We ran transition-state theory on rev-vdW-DF2//r2SCAN+rVV10 on the reaction CF3C2H4SH → C3H4F3S* + H* (by C-H scission, with the H going to the surface's N) on TiN(100) (clean surface) (1.16 nm² supercell, gas pressure 10 Pa) (remark: this method missed its lab check on sticking probabilities; the product can fall back, so it assumes a further step that takes 1 s; with estimated vibrations) and found that its log10(net TOF / s⁻¹) at 150 °C, without competing reactions is -12.8, its log10(net TOF / s⁻¹) at 250 °C, without competing reactions is -13.1, its log10(net TOF / s⁻¹) at 350 °C, without competing reactions is -13.2 and its log10(net TOF / s⁻¹) at 450 °C, without competing reactions is -13.3.
When the reaction MoCl5 → MoCl4* + Cl* on Cu2O(100) with 5.6 bridging OH/nm² (model of native copper oxide) (1.43 nm² supercell, gas pressure 10 Pa) is calculated with transition-state theory on optB88-vdW//r2SCAN+rVV10 (remark: r2SCAN+rVV10 missed its lab check on sticking probabilities; a lower path may exist; a spin crossing wasn't calculated; an electron probably moves on adsorption; includes a rearrangement of the surface; the product can fall back, so it assumes a further step that takes 1 s; the product is barely a minimum; with estimated vibrations), the log10(net TOF / s⁻¹) at 150 °C, without competing reactions is -5.0, the log10(net TOF / s⁻¹) at 250 °C, without competing reactions is -4.0, the log10(net TOF / s⁻¹) at 350 °C, without competing reactions is -3.4 and the log10(net TOF / s⁻¹) at 450 °C, without competing reactions is -3.0.
We ran transition-state theory on rev-vdW-DF2//r2SCAN+rVV10 on the reaction NH2* + BuSH → SBu* + NH3 (BuSH = butanethiol) on amorphous Si3N4 with surface densities of 4.3 NH2 and 4.3 NH per nm² (1.16 nm² supercell, gas pressure 10 Pa) (remark: this method missed its lab check on sticking probabilities; its edge-sharing tetrahedra may be unusually reactive; one patch of a glass that a learned potential made; the slab has a lower form) and found that its log10(net TOF / s⁻¹) at 150 °C, without competing reactions is -6.3, its log10(net TOF / s⁻¹) at 250 °C, without competing reactions is -5.4, its log10(net TOF / s⁻¹) at 350 °C, without competing reactions is -4.8 and its log10(net TOF / s⁻¹) at 450 °C, without competing reactions is -4.3.
We ran transition-state theory on optB88-vdW//r2SCAN+rVV10 on the reaction RuO4 → RuO4* (with its Ru=O added across a bond of the surface's Si, which opens) on amorphous SiO2 with a surface F density of 4.1 nm⁻² (1.45 nm² supercell, gas pressure 10 Pa) (remark: r2SCAN+rVV10 missed its lab check on sticking probabilities; a higher saddle may lie on the way; an unconfirmed saddle; one patch of a glass that a learned potential made; the product can fall back, so it assumes a further step that takes 1 s; the product is barely a minimum; the slab has a lower form; with estimated vibrations) and found that its log10(net TOF / s⁻¹) at 150 °C, without competing reactions is -19.2, its log10(net TOF / s⁻¹) at 250 °C, without competing reactions is -17.9, its log10(net TOF / s⁻¹) at 350 °C, without competing reactions is -17.0 and its log10(net TOF / s⁻¹) at 450 °C, without competing reactions is -16.4.
When the reaction C4H10O3P* + H2 → BuPO3H2 + H* at a full inhibitor layer of butylphosphonic acid (bound by BuPO3H2 → PC4H10O3* + ½ H2; 5.4 per nm²) on W (110), bare (1.48 nm² supercell, gas pressure 10 Pa) is calculated with transition-state theory on optB88-vdW//r2SCAN+rVV10 (remark: r2SCAN+rVV10 missed its lab check on layers' densities and losses; the loss may only thin the layer), the log10(net TOF / s⁻¹) at 150 °C, without competing reactions is -23.8, the log10(net TOF / s⁻¹) at 250 °C, without competing reactions is -17.1, the log10(net TOF / s⁻¹) at 350 °C, without competing reactions is -12.6 and the log10(net TOF / s⁻¹) at 450 °C, without competing reactions is -9.4.
We ran transition-state theory on optB88-vdW//r2SCAN+rVV10 on the reaction [C2H5O]* + Mo(NtBu)2(NMe2)2 → NMe2* + [C2H5O]Mo(NtBu)2(NMe2) (Mo(NtBu)2(NMe2)2 = bis(tert-butylimido)bis(dimethylamido)molybdenum) at a full inhibitor layer of ethanol (bound by EtOH + OH* → C2H5O* + H2O; 5.4 per nm²) on a-Al2O3 (7.2 OH/nm²) (1.11 nm² supercell, gas pressure 10 Pa) (remark: not checked against measurements; crowded by its periodic images; from a constrained structure, not a true saddle; in the adsorbed product the ligand only bridges to the surface; one patch of a glass that a learned potential made; the constraint may raise the top; the products lie above the transition state; the slab has a lower form; with estimated vibrations) and found that its log10(net TOF / s⁻¹) at 150 °C, without competing reactions is -15.1, its log10(net TOF / s⁻¹) at 250 °C, without competing reactions is -13.3 and its log10(net TOF / s⁻¹) at 350 °C, without competing reactions is -12.0.
We ran transition-state theory on r2SCAN+rVV10 on the reaction Ru(tmm)(CO)3 → Ru(tmm)(CO)2* + CO (Ru(tmm)(CO)3 = tricarbonyl(trimethylenemethane)ruthenium) at a full inhibitor layer of butanethiol (bound by BuSH + OH* → C4H9S* + H2O; 2.7 per nm²) on amorphous TiO2 with 4.1 OH per nm² (1.46 nm² cell, gas at 10 Pa) (remark: not checked against measurements; one patch of a glass that a learned potential made; with estimated vibrations) and found that its log10(net TOF / s⁻¹) at 150 °C, without competing reactions is -16.5, its log10(net TOF / s⁻¹) at 250 °C, without competing reactions is -13.5 and its log10(net TOF / s⁻¹) at 350 °C, without competing reactions is -11.5.
When the reaction [C5H7O2]* + MoCl5 → Cl* + [C5H7O2]MoCl4* at a full inhibitor layer of acetylacetone (enol) (bound by Hacac + OH* → C5H7O2* + H2O; 3.1 per nm²) on a-Ta2O5 (4.7 OH/nm²) (1.27 nm² supercell, gas pressure 10 Pa) is calculated with transition-state theory on HSE06-D3(BJ)//r2SCAN+rVV10 (remark: not checked against measurements; a higher saddle may lie on the way; an unconfirmed saddle; in the adsorbed product the ligand only bridges to the surface; one patch of a glass that a learned potential made; the product can fall back, so it assumes a further step that takes 1 s; the slab has a lower form; with estimated vibrations), the log10(net TOF / s⁻¹) at 250 °C, without competing reactions is -8.0, the log10(net TOF / s⁻¹) at 400 °C, without competing reactions is -9.1 and the log10(net TOF / s⁻¹) at 550 °C, without competing reactions is -9.8.
We ran transition-state theory on optB88-vdW//r2SCAN+rVV10 on the reaction [C6H13S]* + Hf(NMe2)4 → NMe2* + [C6H13S]Hf(NMe2)3 (Hf(NMe2)4 = tetrakis(dimethylamido)hafnium) at a full inhibitor layer of hexanethiol (bound by HexSH → C6H13S* + ½ H2; 5.7 per nm²) on Ru (0001), bare (1.57 nm² supercell, gas pressure 10 Pa) (remark: not checked against measurements; from a constrained structure, not a true saddle; the final products' energy is unknown; with estimated vibrations) and found that its log10(net TOF / s⁻¹) at 150 °C, without competing reactions is -90.3, its log10(net TOF / s⁻¹) at 250 °C, without competing reactions is -74.3 and its log10(net TOF / s⁻¹) at 350 °C, without competing reactions is -63.4.
We ran transition-state theory on optB88-vdW//r2SCAN+rVV10 on the reaction HfCp(OMe)3 → Hf(C5H5)(OMe)2* + OMe* (HfCp(OMe)3 = (cyclopentadienyl)trimethoxohafnium) on amorphous WO3, OH coverage 4.1 nm⁻² (native WOx model) (1.46 nm² supercell, gas pressure 10 Pa) (remark: r2SCAN+rVV10 missed its lab check on sticking probabilities; a lower path may exist; a structure isn't fully relaxed; one patch of a glass that a learned potential made; other bonds change too; the adsorbed molecule has a nearly broken bond; the product can fall back, so it assumes a further step that takes 1 s; with estimated vibrations) and found that its log10(net TOF / s⁻¹) at 150 °C, without competing reactions is -2.9, its log10(net TOF / s⁻¹) at 250 °C, without competing reactions is -3.1, its log10(net TOF / s⁻¹) at 350 °C, without competing reactions is -5.6 and its log10(net TOF / s⁻¹) at 450 °C, without competing reactions is -7.4.
When the reaction WF6 → WF5* + F* on Co (0001), bare (0.84 nm² supercell, gas pressure 10 Pa) is calculated with transition-state theory on rev-vdW-DF2//r2SCAN+rVV10 (remark: this method missed its lab check on sticking probabilities; a higher saddle may lie on the way; the product can fall back, so it assumes a further step that takes 1 s), the log10(net TOF / s⁻¹) at 150 °C, without competing reactions is -7.7, the log10(net TOF / s⁻¹) at 250 °C, without competing reactions is -8.7, the log10(net TOF / s⁻¹) at 350 °C, without competing reactions is -9.4 and the log10(net TOF / s⁻¹) at 450 °C, without competing reactions is -9.8.
When the reaction Si-H* + Ru(cymene)(chd) → Si-Ru(cymene)(chd·H)* (Ru(cymene)(chd) = (1,3-cyclohexadiene)(p-cymene)ruthenium) on 2×1-reconstructed Si(100) with both atoms of each dimer terminated by one H apiece (1.18 nm² supercell, gas pressure 10 Pa) is calculated with transition-state theory on r2SCAN+rVV10 (remark: this method missed its lab check on sticking probabilities; a lower path may exist; crowded by its periodic images; the path runs on past a lower product; the product can fall back, so it assumes a further step that takes 1 s; the saddle covers only part of the step; with estimated vibrations), the log10(net TOF / s⁻¹) at 150 °C, without competing reactions is -10.5, the log10(net TOF / s⁻¹) at 250 °C, without competing reactions is -8.8, the log10(net TOF / s⁻¹) at 350 °C, without competing reactions is -8.7 and the log10(net TOF / s⁻¹) at 450 °C, without competing reactions is -9.4.